First-principles data

cyclic surface species [C(C(C)(CH2))CH(O)CHC(C)CHCH] on Ru(0001); rev-vdW-DF2; shortest adsorbate-to-substrate C–Ru bond distance: 1.96 Å; shortest adsorbate-to-substrate O–Ru bond distance: 2.00 Å; d_max(C-C) within the adsorbate: 1.53 Å; d_C–O of the adsorbed species: 1.41 Å